crystal	symmetry	case	functional	result
monoclinic Ce(IO₃)₃	P2₁/c	-	r2SCAN shifted to the HSE06 gap	refractive index at 589 nm (along b) 1.91; refractive index at 589 nm (at 5° from c) 1.95; refractive index at 589 nm (nearly perpendicular to the bc plane) 2.01
orthorhombic Mg₂Ag₃Al	Cmcm	-	DFT-r2SCAN	nearest neighbours (Ag–Al) 2.81 Å; nearest neighbours (Mg–Ag) 2.84 Å
orthorhombic Mg₇Rh₂Sn₂	Immm	Sn-119 Mossbauer data	DFT-r2SCAN	isomer shift against CaSnO3 or SnO2 (Sn) 1.82 mm/s; quadrupole splitting (Sn) -0.64 mm/s; field gradient Vzz (Sn) 7.48 ×10²¹ V/m²; field gradient's asymmetry (Sn) 0.43
FeSeS	P213	-	DFT-r2SCAN	nearest neighbours (Fe–S) 2.29 Å; nearest neighbours (Se–S) 2.31 Å
ScOsH5	Cmcm	-	DFT-r2SCAN	calculated band gap 1.36 eV
monoclinic Mn₂Zr₃S₈	C2/m	-	DFT-r2SCAN	elastic constant (C11) 85.1 GPa; elastic constant (C12) 29.3 GPa; elastic constant (C13) 40.4 GPa; elastic constant (C22) 129 GPa; elastic constant (C23) 45.5 GPa; elastic constant (C33) 125 GPa
Tl3SbCl6	P21/c	-	r2SCAN+rVV10	mean Bader charge (Tl) 0.76 e; mean Bader charge (Sb) 1.70 e; mean Bader charge (Cl) -0.66 e
tetragonal Sc₃Ir₅B₂	P4/mbm	-	DFT-r2SCAN	energy of formation -0.96 eV per atom